Computed values

Task: estimate the harmonic transition-state theory on optB88-vdW//rev-vdW-DF2 result for NH2* decomposition into NH* and H* on molybdenum (110) precovered with 12.5 NH nm⁻² (surface cell area 1.12 nm²) (remark: the same calculation in rev-vdW-DF2 missed its lab check on clean surfaces' barriers; the barrier may be too high, as the path starts above the reactants' lowest state).
Answer: log10(k_1/s⁻¹), forward step, T = 200 °C 2.8, log10(k_1/s⁻¹), forward step, T = 300 °C 4.6 and log10(k_1/s⁻¹), forward step, T = 400 °C 5.9

Task: estimate the harmonic transition-state theory on r2SCAN+rVV10//rev-vdW-DF2 result for CH3CO* → CH3* + CO* on Ru(10-11) (remark: the same calculation in rev-vdW-DF2 missed its lab check on barriers).
Answer: log10(k_1/s⁻¹), forward step, T = 200 °C 3.1, log10(k_1/s⁻¹), forward step, T = 300 °C 4.9, log10(k_1/s⁻¹), forward step, T = 400 °C 6.2 and log10 of the backward rate constant in site⁻¹ s⁻¹ at 300 °C and unit coverages -2.4